Calculations on the reaction Al(acac)I2* → Al(acac)I* + I* on Al-terminated NiAl(100) (acac: acetylacetonate) with RPBE//rev-vdW-DF2 (remark: the barrier may be too low, as DFT didn't follow the whole path) yield an activation energy from the adsorbed reactant of 0.47 eV and a transition-state energy referenced to the vapor-phase reactant of -1.25 eV.